Calculated properties

tetragonal Ti6In2N (I4/mmm) / DFT (r2SCAN) / Bader partial charge averaged over Ti sites 0.86 e / Bader partial charge averaged over In sites -1.58 e / Bader partial charge averaged over N sites -2.01 e
monoclinic Fr2HgI2Cl2 (P2_1/m) / r²SCAN+rVV10 / E_f -1.45 eV atom⁻¹
Y4SnAsS2 (Imma) / DFT (r2SCAN) / Drude plasma energy ħΩ_p 3.56 eV / Fermi-surface rms average of vF 6.56 ×10⁵ m/s / bulk resistivity × electron mean free path 25.8 ×10⁻¹⁶ Ω m² / ωp,min 3.53 eV / highest plasma frequency ωp in any direction 3.60 eV / figure of merit ρλ along the optimal transport axis 25.3 ×10⁻¹⁶ Ω m²
RbLaMgTe3 (Cmcm) / hybrid DFT (HSE06) / computed minimum direct band gap 2.61 eV / computed SOC-corrected band gap 2.24 eV / computed smallest same-k valence-to-conduction gap with SOC 2.36 eV
ZnMnAl4Se8 (C2) / DFT (r2SCAN) / closest Al–Se contact distance 2.39 angstrom / closest Zn–Se contact distance 2.48 angstrom / closest Mn–Se contact distance 2.53 angstrom
CoNi5 (P-6m2) / DFT (r2SCAN) / Im ε_inter at ħω = 3 eV 12 / Im ε_inter at ħω = 5 eV 4.0
rhombohedral BaAgAu2 (R-3m) / DFT (r2SCAN) / real part of the dielectric function at 633 nm -7.5 / imaginary dielectric function ε2(633 nm) 13
Ba5Al (C2/m) / DFT (r2SCAN) / d(log moment)/d(log volume) 0.70 / bulk modulus B 9.9 GPa
triclinic C10H12Cl2N4O2Zn (P-1) / r²SCAN + spin-orbit coupling / hole-band spin splitting 0.00 meV / valence-band spin-splitting coefficient α 0.00 eV Å / magnitude of the conduction-band spin splitting 0.00 meV / conduction band spin splitting parameter αc 0.00 eV Å
Tl2MnGeSe4 (I-42m) / r²SCAN+rVV10 / total magnetic moment per atom 0.00 Bohr magnetons per atom
monoclinic CuAu8Ga2 (C2/m) / DFT (r2SCAN) / unscreened Drude plasma energy 5.96 eV / lowest principal unscreened plasma frequency 4.69 eV / lowest-energy plasmon 10.81 eV / −Re(ε)/Im(ε) at a wavelength of 633 nm 0.74 / solar absorptance of an opaque sample 30 % / visible light transmittance of a 10 nm film 31 %
hexagonal YRh3Zn2 (P6/mmm) / DFT (r2SCAN) / abs(CQ) for Zn 21.1 MHz / highest ν_NQR(Zn) 6.33 MHz
monoclinic Y2Br2Cl (C2/m) / r²SCAN+rVV10 shifted to the HSE06 gap / computed energy difference ΔE (absorption onset minus band gap) 0.10 eV / direct absorption onset at α = 10 μm⁻¹ 1.39 eV / direct-transition absorption coefficient α(589 nm) 25 per μm / photovoltaic efficiency limit of a 0.5 μm film from direct optical transitions 29.9 %
orthorhombic LaTiO2N (Imma) / DFT (r2SCAN) / E_f -2.94 eV atom⁻¹
monoclinic Pd2Pt3In2 (C2/m) / DFT (r2SCAN) / real part of the dielectric function at 633 nm -6.6 / imaginary dielectric function ε2(633 nm) 17
monoclinic Co5Ir (C2/m) / DFT (r2SCAN) / n(Co 3d) per atom summed over filled states 7.7 / centroid of the occupied Co 3d PDOS (EF = 0) -3.30 eV / n(Ir 5d) per atom summed over filled states 8.1 / centroid of the occupied Ir 5d PDOS (EF = 0) -3.63 eV
monoclinic CdZn2S3 (Cc) / r²SCAN + spin-orbit coupling / depth of the split-off band below the valence-band maximum 0.051 eV / hole-band spin splitting 0.00 meV / magnitude of the conduction-band spin splitting 0.00 meV
hexagonal Tl3AsO4 (P6_3) / DFT (r2SCAN) / Pugh's ratio B/G 1.23 / longitudinal wave velocity 1.77 km s⁻¹ / transverse sound velocity 1.10 km s⁻¹ / vm 1.21 km s⁻¹ / Debye temperature θD 130 K / minimum lattice thermal conductivity 0.29 W m-1 K-1
cubic Y2PtZn (Fm-3m) / DFT (r2SCAN) / mean atomic volume 21.7 Å³/atom
orthorhombic SmBr3 (Cmcm) / r²SCAN+rVV10 / stiffness matrix element C11 75.9 GPa / stiffness matrix element C12 14.6 GPa / stiffness matrix element C13 28.4 GPa / stiffness matrix element C22 26.3 GPa / stiffness matrix element C23 9.2 GPa / stiffness matrix element C33 71.1 GPa
rhombohedral Fe6CN (R-3) / DFT (r2SCAN) / Bader partial charge averaged over Fe sites 0.47 e / Bader partial charge averaged over C sites -1.34 e / Bader partial charge averaged over N sites -1.47 e
monoclinic Ta4Nb5Rh2 (C2/m) / DFT (r2SCAN) / colour parameter L* 84 / a* value -1 / colour coordinate b* 7 / colour coordinate C* (CIELAB) 7
cubic CrMnCoSi (F-43m) / DFT (r2SCAN) / E_f -0.34 eV atom⁻¹
orthorhombic YWFe6Co5 (Imm2) / DFT (r2SCAN) / d(log moment)/d(log volume) 0.66 / bulk modulus B 159 GPa
NpBr6Cl (C2/m) / r²SCAN+rVV10 / Bader partial charge averaged over Np sites 2.17 e / Bader partial charge averaged over Br sites -0.26 e / Bader partial charge averaged over Cl sites -0.63 e
cubic Ra2LuIrO6 (Fm-3m) / hybrid DFT (HSE06) / computed energy band gap 0.89 eV
orthorhombic Te2Se (Cmcm) / hybrid DFT (HSE06) / computed energy band gap 0.00 eV
tetragonal RbKGa2F8 (I-4) / hybrid DFT (HSE06) / computed minimum direct band gap 8.20 eV / computed SOC-corrected band gap 8.19 eV
monoclinic Mg6SeS5 (C2/m) / hybrid DFT (HSE06) / computed minimum direct band gap 3.62 eV / computed SOC-corrected band gap 3.47 eV
hexagonal Sc4NiC2Bi (P-6m2) / DFT (r2SCAN) / colour parameter L* 75 / a* value -3 / colour coordinate b* 3 / colour coordinate C* (CIELAB) 4
orthorhombic Cs2AgI3 (Pnma) / r²SCAN + spin-orbit coupling / hole-band spin splitting 0.00 meV / valence-band spin-splitting coefficient α 0.00 eV Å / magnitude of the conduction-band spin splitting 0.00 meV / conduction band spin splitting parameter αc 0.00 eV Å
La3MnInS7 (P63) / DFT (r2SCAN) / electron effective mass 4.90 m0